Calculated properties

According to r2SCAN+rVV10, tetragonal AgZn2InTe4 (No. 121) has a density of 5.83 g/cc, a ΔE vs. competing phases of 10 meV atom⁻¹ and an atomisation energy per atom of 2.80 eV atom⁻¹.
According to DFT (r2SCAN), cubic RbBiInF6 (No. 216) has a density of 4.69 g/cc, a ΔE vs. competing phases of 225 meV atom⁻¹, an atomisation energy per atom of 3.68 eV atom⁻¹ and a DOS at the Fermi level of 0.29 per eV per atom.
According to r2SCAN+rVV10, CaSn4Se5 (I4/m) has a density of 5.63 g/cc, a ΔE vs. competing phases of 49 meV atom⁻¹ and an atomisation energy per atom of 3.76 eV atom⁻¹.
At the DFT (r2SCAN) level, hexagonal AlTa3O6 (No. 193) shows a density of 10.16 g/cc and an atomisation energy per atom of 7.14 eV atom⁻¹.
At the DFT (r2SCAN) level, monoclinic CaDy3CrMn3B16 (No. 6) shows a density of 6.55 g/cc, a ΔE vs. competing phases of 8 meV atom⁻¹ and a DOS at the Fermi level of 0.22 per eV per atom.
In the lab, Cu2HgSnSe4 (stannite, I-42m) shows a density of 6.531 g/cm³ (300 K, X-ray). According to r2SCAN+rVV10, tetragonal Cu2HgSnSe4 (No. 113) has a density of 6.49 g/cc, a ΔE vs. competing phases of 26 meV atom⁻¹, an atomisation energy per atom of 3.19 eV atom⁻¹ and a DOS at the Fermi level of 0.02 per eV per atom.
According to HSEsol, trigonal AgGeS (No. 164) has a density of 5.36 g/cc and a ΔE vs. competing phases of 87 meV atom⁻¹.
At the r2SCAN+rVV10 level, hexagonal NaGaSnP2 (No. 186) shows a density of 4.01 g/cc, a ΔE vs. competing phases of 13 meV atom⁻¹ and an atomisation energy per atom of 3.37 eV atom⁻¹.